First-principles data

Calculations on Al$_\text{Ta}$ in alumotantite (aluminum tantalate) with r²SCAN with HSE06 band edges (remark: further charges may be stable) yield a no. of unpaired electrons for defect charge 0 of 2, a no. of unpaired electrons for defect charge -1 of 1 and a no. of unpaired electrons for defect charge -2 of 0.00.
Calculations on Sb$_\text{Se}$ in monoclinic gallium selenide [C2/m] (site multiplicity 4, Wyckoff letter i, coordinates 0.34, 0, 0.32) with DD-RSH-CAM yield a (1+/0) CTL above the VBM of 0.27 eV, a (1+/0) CTL below the CBM of 2.25 eV, a (0/1−) CTL above the VBM of 0.74 eV and a (0/1−) CTL below the CBM of 1.77 eV.
Calculations on a (010) slab of orthorhombic Ag$_3$(NO$_3$)$_2$(N$_3$) [Cmc2$_1$] (terminated by N over NO$_4$) with r2SCAN yield an E$_{surf}$ of 0.24 J m-2.
With r2SCAN, we obtain for orthorhombic Y$_3$Cu$_4$Sn$_4$(100) surface [Immm] (terminated by Y$_3$Cu$_4$Sn$_4$ over Y$_3$Cu$_4$Sn$_4$) a vacuum work function of 4.07 eV.
With r²SCAN with HSE06 band edges, we obtain for N$_\text{Se}$ in trigonal Zn$_2$SeS [P3m1] (under the most favorable growth conditions for the defect) a formation energy (charge +1, Fermi level at VBM) of 3.25 eV, a formation energy (charge 0, Fermi level at VBM) of 2.62 eV and a formation energy (charge -1, Fermi level at VBM) of 2.75 eV.
With r2SCAN, we obtain for a (10$\bar{2}$) slab of triclinic In$_2$O(PO$_4$) [P$\bar{1}$] (terminated by O over O and O, from the bulk band edges) a VBM depth below vacuum of 6.69 eV.
With r2SCAN, we obtain for the random-alloy phase of Ti$_{0.5}$Ta$_{1.5}$AlC [P6$_3$/mmc] a ⟨d$_{NN}$(Ta–C)⟩ of 2.17 angstrom and a ⟨d$_{NN}$(Ti–C)⟩ of 2.13 angstrom.
With r²SCAN with HSE06 band edges, we obtain for F$_\text{S}$ in tetragonal B$_2$CS [I$\bar{4}$2d] (under the most favorable growth conditions for the defect) a defect formation energy with E$_F$ halfway between the VBM and CBM of 2.18 eV.